DFT results

Task: estimate the r2SCAN on r2SCAN+rVV10 geometries result for a surface Ir atom (bonded to H, O and 9 Ir; 1.2 Å below the adsorbate-free surface's top heavy atom) beside reacted B2H6 (split into B2H4 (on Ir and O) and 2 × H (on Ir)) on Ir(111) slab with a p(2×2) array of O adatoms in threefold fcc positions (¼ monolayer) (at a coverage of 0.98/nm²) (remark: other products may be lower).
Answer: Bader charge of Ir (ground state) 0.22 e and Bader charge of Ir (with the core hole, counting its charge) 0.06 e